Computed values

According to rev-vdW-DF2, an ordered monolayer of the carboxylic acid C13H26O2 (R-COOH → RCOO* + ½ H2, R = dodecyl) on clean tungsten (110) surface (coverage 4.04 molecules nm⁻², 2 per surface cell) (remark: this kind of calculation missed its lab check; such tilts were far too large) has an average tail tilt angle from the surface normal of 44 degrees.

According to HISS, a Ga dangling bond (backed by three N) with added OH near the interface of Al2O3 on Al0.25Ga0.75N(0001) (d = 0.8 Å into Al0.25Ga0.75N, interface 1: Ga-polar Al0.25Ga0.75N(0001)/Al2O3) (remark: one site in one model; shallow levels aren't counted; a lower structure may be missing; the passivant also bonds to other atoms) has a thermodynamically stable charge state for all Fermi levels in the Al0.25Ga0.75N gap of 0.00 e.

According to r2SCAN ΔSCF on r2SCAN+rVV10 geometries, an N atom (in C6H19AlN3; bonded to 2 C and Al; accepting an H bond from O) of reacted Al(NMe2)3 (turned into C6H19AlN3 (with H from the slab, on Al and O)) on amorphous Al2O3 surface with OH at an areal density of 7.2 nm⁻² (θ = 0.90 nm⁻²) (remark: not checked against measurements; one small patch, and a learned potential made the glass; the surface is metastable, as it has a lower form; other products may be lower) has a N 1s binding energy shift relative to N bonded to 2 C and Al in gas-phase Al(NMe2)3 of -0.07 eV, an initial-state part of the N 1s shift (relative to N bonded to 2 C and Al in gaseous Al(NMe2)3) of 0.63 eV and a final-state (screening) part of the N 1s shift (relative to N bonded to 2 C and Al in gaseous Al(NMe2)3) of -0.70 eV.

According to binary-encounter-Bethe (BEB) theory on Hartree-Fock orbitals with an ωB97M-V threshold, gaseous GeH3(NEt2) (name: (diethylamino)germane) (remark: not checked against measurements) has a ⟨σ_ion v⟩ for Maxwellian electrons at kT_e = 2 eV of 5.1e-16 m³/s, a ⟨σ_ion v⟩ for Maxwellian electrons at kT_e = 3 eV of 3.6e-15 m³/s, a ⟨σ_ion v⟩ for Maxwellian electrons at kT_e = 5 eV of 2.2e-14 m³/s and a ⟨σ_ion v⟩ for Maxwellian electrons at kT_e = 10 eV of 1.2e-13 m³/s.

According to r2SCAN+rVV10, B1-phase AlN with Ca occupying 16.7% and V occupying 8.33% of cation sites (unstressed, disorder represented by a single Al36Ca8V4N48 quasirandom cell) (remark: this method missed its lab check) has an energy relative to the wurtzite-type (B4) structure of 283.0 meV per formula unit.

According to B2GP-PLYP-D3(BJ)//ωB97X-D3(BJ), the gas-phase electron-impact dissociative ionization GeH3(NiPr2) + e⁻ → NiPr2⁺ (rearranged) + GeH3 + 2e⁻ (remark: not checked against measurements) has a thermodynamic threshold (T = 0 K) of 8.05 eV.

At the HSE06+rVV10 on r2SCAN+rVV10 geometries level, one Mo adatom on free-standing graphene containing a V3 triple vacancy (remark: the same calculation in r2SCAN+rVV10 missed its lab check; may not be converged) shows an energy at the penetration transition state, referenced to the free atom of -7.59 eV and a transition-state energy for passing through the sheet, relative to an adatom on the pristine sheet of -7.32 eV.

At the transition-state theory on HSE06-D3(BJ)//r2SCAN+rVV10 level, the reaction O-[C3H9Si]* + Hf(NMe2)4 → O-Hf(NMe2)3* + [C3H9Si]NMe2 (Hf(NMe2)4 = tetrakis(dimethylamido)hafnium) at a full inhibitor layer of (dimethylamino)trimethylsilane (bound by SiMe3(NMe2) + H* → SiC3H9* + C2H7N; 0.7 per nm²) on methylated a-SiO2 slab modeling SiOCH, bearing 2.8 Si-CH3 groups and 1.4 OH groups per nm² (1.45 nm² surface unit cell, gas-phase pressure of 10 Pa) (remark: not checked against measurements; an unconfirmed saddle; one patch of a glass that a learned potential made; the slab may have a lower form; with estimated vibrations) shows a log10 of the site-normalized net reaction rate in s⁻¹ at 150 °C, with competing channels neglected of -14.7, a log10 of the site-normalized net reaction rate in s⁻¹ at 250 °C, with competing channels neglected of -12.9 and a log10 of the site-normalized net reaction rate in s⁻¹ at 350 °C, with competing channels neglected of -11.7.

At the ωB97M-V/C-PCM//B3LYP-D4 level, the Si–Si oxidation reaction between the HO2⁻ anion and the SiF3–Si(SiH3)3 molecular cluster model of silicon in water (stepwise oxidation mechanism, 3 additional explicit waters, etchant concentration 1 mol/L) (remark: this method missed its lab check) shows a ΔG‡ at 25 °C (maximum rise in G from the reactants or any prior minimum) of 37.4 kJ mol⁻¹ and a base-10 logarithm of the per-bond Eyring rate in s⁻¹ at 25 °C and an etchant concentration of 1 mol L⁻¹ of 6.2.

At the r2SCAN+rVV10 level, the etch step (*Ge)2(*GeH)GeF + HCl(g) → (*Ge)2GeClF + *GeH2 (HCl breaking the Ge-Ge dimer bond) on H-terminated Ge(100)-(2×1) (one H per dimer atom) (periodic slab with a lateral area of 1.28 nm²) (remark: this method missed its lab check on barriers) shows an Ea (from the adsorbed state) of 1.41 eV, an energy of the transition state with respect to the infinitely separated reactants of 1.05 eV and a back-reaction barrier of 1.86 eV.

According to RPBE, the asymmetric 61.9° grain boundary (1 -5 5)/(-7 -1 1) (Σ17) in L12 Al3Lu (remark: not checked against measurements; may depend on the cell's size) has a GB energy of 0.6 J/m².

At the r2SCAN+rVV10//rev-vdW-DF2 level, cyclo[CH2CH2CH2CHCHCH] adsorbed on Mo/Si-terminated tetragonal MoSi2(110) (remark: the same calculation in rev-vdW-DF2 missed its lab check) shows a ΔEf [CH4(g)/H2(g) reference] of 5.12 eV.

At the HSE06 ΔSCF on r2SCAN+rVV10 geometries level, a surface Hf atom (bonded to 6 O, and to Cl of the adsorbate; 1.5 Å below the adsorbate-free surface's top heavy atom; one of 2 alike) beside reacted SiCl2 (split into ClSi (on Hf and O) and Cl (on Hf)) on hydroxylated monoclinic HfO2(-111), with 2.3 terminal OH and 2.3 bridging OH per nm² (coverage 0.76 per nm²) (remark: its lab check passed, but had no case like this; its calibration, in a metal, may not carry over; other products may be lower; less sure for a transition metal in a compound) shows a Hf 4f7/2 core-level binding energy (CLBE, from the surface's pre-adsorption vacuum level, aligned to one measured peak) of 21.40 eV.

At the RPBE on r2SCAN geometries level, Ag diffusing interstitially in Ti [P6_3/mmc, no. 194] (remark: not checked against measurements) shows a transition-state solution energy of Ag, highest saddle, vs. elemental bulk Ag of 3.44 eV and an energy of the true interstitial relative to the lowest-energy configuration, in which it occupies a host site of 0.34 eV.

At the CCSD(T)//ωB97X-D3(BJ) level, gaseous WHF3 (name: trifluorohydridotungsten) (remark: not checked against measurements) shows a vertical ionisation energy (VIE) of 9.04 eV, an AIE of 8.66 eV and an EA_v of 0.20 eV.

According to HSE06 on r2SCAN geometries, an O atom (bonded to 3 In; 3.72 Å from the defect) at interstitial H (charge -1; as a hydroxyl; nearest metals In at 2.9 Å, In at 2.9 Å, In at 2.9 Å, In at 3.0 Å and In at 3.0 Å) in non-crystalline In2O3 (remark: such values missed their lab check; a learned potential made the glass; it may ionize in a larger cell; metals trap two of the electrons, and in HSE06 such forms are almost never as stable as charge +1; includes a lasting rearrangement of the glass) has a NQCC C_Q for ¹⁷O of 6.08 MHz.

At the RPBE on rescaled r2SCAN geometries level, cleavage through a sheet of Cd on Cu sites in the (111) plane of Cu [Fm-3m] (4.52 Cd per nm² or 1 per 4 primitive cells of the plane, neutral cell, cut between atomic planes 2.06 Å apart) (remark: not checked against measurements) shows an ideal work of separation to form two relaxed surfaces of 1.592 J/m².

According to TASK on r2SCAN+rVV10 geometries, a zero-bias junction of w-Al0.67Sc0.33N(0001) with Ti-terminated TiN(111) on both sides (thickness = 12 cation planes, lower-concentration cation in ordered zigzag chains, misfit strain applied to the rock-salt TiN electrodes, abrupt interfaces and a single domain assumed) (remark: not checked against measurements; the electrode is strained by up to 5.6%) has an electric field in the film perpendicular to the interfaces (positive in the polarisation direction) of 4.3 MV/cm.

At the r2SCAN level, w-AlN:La with La at 16.7% of cation sites, located in every other (0001) cation plane (no applied stress or strain, modeled with an Al40La8N48 cell) shows a c-axis longitudinal acoustic velocity with piezoelectric stiffening of 8.90 km/s.

At the rev-vdW-DF2 level, Sc-terminated ScSi(010) with one Si atom 0.4 Å below the surface replaced by Ti (axes c < a < b) (remark: magnetic, but relaxed without spin) shows a height of Ti relative to the top atomic plane of the clean surface of 0.05 angstrom, an off-center displacement of Ti of 0.45 angstrom, a shortest d(Ti–Si) of 2.63 angstrom, a shortest d(Ti–Sc) of 2.77 angstrom, a net Bader charge of Ti of -0.14 e and a maximum host-atom displacement of 0.17 angstrom.

At the LAK level, Ca3Ir4Si4 [I-43m] (r2SCAN structure) shows a ballistic conductance per unit area across the (001) plane of 0.219 ×10¹⁵ S/m², a ballistic conductance per unit area across the (110) plane of 0.225 ×10¹⁵ S/m² and a ballistic conductance per unit area across the (111) plane of 0.231 ×10¹⁵ S/m².

According to r2SCAN-D4//ωB97X-D3(BJ), the gas-phase dissociative electron attachment e⁻ + GaMe(OH) → Ga(OH) + CH3⁻ (remark: not checked against measurements) has a thermodynamic threshold (T = 0 K) of 1.05 eV.

At the HSE06 on r2SCAN geometries level, an O atom (bonded to 3 In and 1 Ga; 3.02 Å from the defect) at an O vacancy holding one H (charge +1; as H on metal; the missing O was bonded to 3 In and 1 Ga; nearest metals In at 2.1 Å, In at 2.4 Å, In at 2.5 Å, Ga at 3.2 Å and Ga at 3.4 Å) in amorphous In-Ga oxide (In:Ga = 3:1) (remark: such values missed their lab check; a learned potential made the glass; includes a lasting rearrangement of the glass) shows a NQCC C_Q for ¹⁷O of -2.98 MHz.

At the r2SCAN-D4//ωB97X-D3(BJ) level, the gas-phase dissociative electron attachment e⁻ + TaCl5(CO) → TaCl4(CO) + Cl⁻ (remark: not checked against measurements) shows a thermodynamic threshold (T = 0 K) of -0.07 eV.

At the r2SCAN level, an O atom (bonded to 2 In and 2 Zn; 3.55 Å from the defect) at an O vacancy (charge 0; the missing O was bonded to 4 In; nearest metals In at 1.9 Å, In at 2.1 Å, In at 2.2 Å, In at 2.4 Å and Zn at 3.5 Å) in amorphous oxide of In and Zn in the atomic ratio 1:1 (remark: such values missed their lab check; a learned potential made the glass; it may ionize in a larger cell) shows a NQCC C_Q for ¹⁷O of -4.08 MHz and a quadrupolar asymmetry parameter ηQ of 0.70.

At the scalar-relativistic r2SCAN level, a pair of neutral Mo and W atoms in vacuum (lowest-energy state found, with respect to the isolated atoms) (remark: not checked against measurements; lacks spin-orbit coupling, which matters here) shows a pair potential V(r) at r = 1.1 Å of 127.4 eV, a pair potential V(r) at r = 1.2 Å of 74.65 eV, a pair potential V(r) at r = 1.3 Å of 42.41 eV, a pair potential V(r) at r = 1.4 Å of 22.65 eV, a pair potential V(r) at r = 1.5 Å of 10.72 eV and a pair potential V(r) at r = 1.6 Å of 3.731 eV.

At the transition-state theory on r2SCAN+rVV10 (no better than guessing on published processes) level, the initial uptake of tetrakis(tert-butoxo)hafnium with no inhibitor on clean Cu(111) compared with amorphous Al2O3 with an OH density of 7.2 nm⁻² (at 10 Pa precursor) (remark: this method missed its lab check on sticking probabilities; first steps on ideal surfaces, not a film's selectivity; one patch of a glass that a learned potential made; the limits are for a further step that takes 1 s or no time; the slab has a lower form; this approach missed its lab check on selectivity; uptake on Al2O3 is rough) shows a lower limit of log_10[R_uptake(Cu(111))/R_uptake(Al2O3)] at 350 °C of -3.9 and an upper estimate of log10 of the uptake rate on Cu(111) relative to Al2O3 at 350 °C of -0.2.

At the ωB97M-V//ωB97X-D3(BJ) level, formation of the OH⁻ fragment ion from gas-phase SnF(OH)2⁻ by neutral loss of SnF(OH) (remark: not checked against measurements) shows a D(0 K) of 3.28 eV.

At the B2GP-PLYP-D3(BJ)//ωB97X-D3(BJ) level, the gas-phase dissociative ionization e⁻ + Zr(vinyl)Cl3 → Zr(vinyl)Cl2⁺ + Cl + 2 e⁻ (remark: not checked against measurements) shows a thermodynamic threshold (T = 0 K) of 11.96 eV.

According to rev-vdW-DF2, the sublimation 1/2 In2(C7H10F6NO2)2(Me)4(s) → InC9F6H16NO2(g) (C7H10F6NO2 has SMILES COCCNCC([O-])(C(F)(F)F)C(F)(F)F) (molecular solid crystallizing in P21/c, primitive cell containing 2 formula units) (remark: this method missed its lab check on differences between like compounds; this functional's sublimation energies depend on the pseudopotentials) has a vibrationless sublimation energy Δ_subE at 0 K of 134.9 kJ mol⁻¹ and a sublimation enthalpy ΔH_sub at 298 K of 127.7 kJ mol⁻¹.

According to HSE06+rVV10 on r2SCAN+rVV10 geometries, single Rh atom on free-standing pristine h-BN monolayer (adsorption minimum, periodically repeated 72-atom sheet) has a highest occupied level relative to vacuum on the atom side of -4.91 eV and a LUMO energy relative to the vacuum level on the atom's side of -2.37 eV.

According to r2SCAN on r2SCAN+rVV10 geometries, an m-Hf0.5Zr0.5O2 (101) slab in vacuum (P21/c, 8 cation layers) (interleaved Hf and Zr atomic planes, adsorbate-free) (remark: not checked against measurements) has a surface energy γ (mean of both faces) of 1.77 J/m², an energy measured from that of the bulk P21/c monoclinic structure of 567.3 meV per cation and a magnitude of the vacuum potential step across the slab of 0.01 eV.